With rSCAN, we obtain for a neutral silicon-on-magnesium antisite (SiMg) in MgB$_2$Si$_2$ in P2$_1$/c (30-atom cell, chemical potentials of the pure elements) (remark: doubtful: it includes the strain energy of another functional's geometry) a formation energy E$_f$ of 1.2 eV.
With DFT (LDA), we obtain for a 2D sheet of In$_{12}$TeSe$_{10}$S a theoretical band gap of 1.6 eV.